Simulation summary

## Zn₂CdTe₃ (Cmc2₁, #36)
Stillinger-Weber (force field) results
frequency of the lowest Γ-point optical mode (negative values denote imaginary frequencies): 56.99 cm-1

## Ta₃NbC₄ (Pm3̄m, #221), (001) plane strained biaxially by +2.4%, remaining dimensions unchanged
DFT-PBE results
frequency of the lowest Γ-point optical mode (negative values denote imaginary frequencies): 130.3 cm-1

## SnC (P6₃mc, #186)
PET-OMAD-S (machine-learned potential) results
frequency of the lowest Γ-point optical mode (negative values denote imaginary frequencies): 68.61 cm-1

## AlB2-type YSi₂
MACE-MPA-0 (machine-learned potential) results
frequency of the lowest Γ-point optical mode (negative values denote imaginary frequencies): 111.1 cm-1

## SnGeO4 (Cmmm), +1.5% uniaxial strain along [001]
PET-MAD-S 1.6 (machine-learned potential) results
frequency of the lowest Γ-point optical mode (negative values denote imaginary frequencies): 143.1 cm-1

## zinc-blende InAs (F-43m), +4.5% shear strain between [001] and [110]
PBE+D3(BJ) results
frequency of the lowest Γ-point optical mode (negative values denote imaginary frequencies): 207.9 cm-1

## TlSe-type InTe, -2.25% axial strain in the [110] direction
DFT-PBE results
remark: doubtful
frequency of the lowest Γ-point optical mode (negative values denote imaginary frequencies): -79.18 cm-1

## Tl2Ga2Se3Te (P3m1)
PET-OMAD-S+D3(BJ) (machine-learned potential) results
frequency of the lowest Γ-point optical mode (negative values denote imaginary frequencies): 20.20 cm-1

## NaMgF₃ (Pnma, #62), biaxially strained by +1.5% in the (001) plane
DFT-PBEsol results
frequency of the lowest Γ-point optical mode (negative values denote imaginary frequencies): 88.24 cm-1
average high-frequency dielectric constant: 1.983
directionally averaged long-wavelength refractive index: 1.408
measured: unstrained NaMgF3 (orthorhombic perovskite (neighborite), Pnma): refractive index 1.364 (at 589 nm)

## LaRhSi₃ (I4mm, #107), applied [100]–[001] shear of +1.2%
DFT-PBEsol results
frequency of the lowest Γ-point optical mode (negative values denote imaginary frequencies): 129.5 cm-1

## WMo3Se8 (P-6m2), +3% shear strain between [0001] and [11-20]
PBE+D3(BJ) results
frequency of the lowest Γ-point optical mode (negative values denote imaginary frequencies): 15.88 cm-1
average high-frequency dielectric constant: 14.03
directionally averaged long-wavelength refractive index: 3.745

## TaNb₃C₄ (Cmmm, #65)
PET-MAD-S 1.6 (machine-learned potential) results
frequency of the lowest Γ-point optical mode (negative values denote imaginary frequencies): -68.35 cm-1

## Al₂NP (R3m, #160), ε = +1% along [11̄00], all other strain components zero
DFT (LDA) results
frequency of the lowest Γ-point optical mode (negative values denote imaginary frequencies): 154.0 cm-1

## cubic perovskite CaVO₃
DFT-PBEsol results
frequency of the lowest Γ-point optical mode (negative values denote imaginary frequencies): 101.7 cm-1

## Ru₄GeSi₃ (R3, #146)
DFT-PBEsol results
frequency of the lowest Γ-point optical mode (negative values denote imaginary frequencies): 149.2 cm-1

## InAl₂P₂As (P3m1, #156)
DFT-PBE results
frequency of the lowest Γ-point optical mode (negative values denote imaginary frequencies): 56.50 cm-1

## BaZn₂B₂ (I4/mmm, #139)
DFT-PBE results
frequency of the lowest Γ-point optical mode (negative values denote imaginary frequencies): 94.50 cm-1

## HgZnTe2 (P3m1), +1% uniaxial strain along [0001]
Stillinger-Weber (force field) results
frequency of the lowest Γ-point optical mode (negative values denote imaginary frequencies): 45.94 cm-1

## ZnAl₂PbO₆ (P6̄m2, #187)
SevenNet-l3i5 (machine-learned potential) results
frequency of the lowest Γ-point optical mode (negative values denote imaginary frequencies): -233.9 cm-1

## YbMg₂Sb₂ (P3̄m1, #164)
DFT-PBEsol results
frequency of the lowest Γ-point optical mode (negative values denote imaginary frequencies): 80.04 cm-1

## WSiC2 (P63mc)
MACE-MPA-0 (machine-learned potential) results
frequency of the lowest Γ-point optical mode (negative values denote imaginary frequencies): 65.50 cm-1

## Ga₃PAs₂ (Imm2, #44), -1.5% axial strain in the [001] direction
DFT-PBE results
frequency of the lowest Γ-point optical mode (negative values denote imaginary frequencies): 77.08 cm-1

## SnPtSe₄, ultrathin sheet, +1% equibiaxial in-plane strain
PET-MAD-S 1.6 (machine-learned potential) results
frequency of the lowest Γ-point optical mode (negative values denote imaginary frequencies): 77.45 cm-1

## Ba2ZrPbO6 (I4/m)
DFT-PBEsol results
remark: doubtful
frequency of the lowest Γ-point optical mode (negative values denote imaginary frequencies): 16.42 cm-1